Simulation summary

At the WC level, substitutional tin on the arsenic site (SnAs) (next to 4 Al) in InAl3As2Sb2 (space group No. 156) (1 in 8) (remark: doubtful: it includes the strain energy of another functional's geometry) shows a substitution energy E_sub of 1.40 eV.